Crystal; Space group; Method; Modulus of elasticity in shear [GPa]; Tensile modulus [GPa]
Mg2Al2Se5; C2; r2SCAN+rVV10; 19; 51
YRh₆As₄; P-6m2; DFT-r2SCAN; 59; 161
Zr₄Au₂C₃; R-3m; DFT-r2SCAN; 86; 221
BaCaF4; I41/amd; r2SCAN+U; 29; 76
AlIrI₂Br₄; C2/c; r2SCAN+rVV10; 13; 32
CsK3AcBi3S8; R-3m; r2SCAN+rVV10; 23; 58
In₂(CN₂)₃; C2; DFT-r2SCAN; 25; 67
BeHfN₂; P3m1; DFT-PBEsol; 74; 199
Nd₂PmPa₃O₁₂; Fddd; DFT-r2SCAN; 74; 198
sodium hexafluoroscandate; Ia-3; r2SCAN+rVV10; 23; 60
CoTe₃; Pnnm; DFT-r2SCAN; 39; 96
Cs₂Ba₄Ag₂Au₂₁; C2/m; r2SCAN+rVV10; 16; 43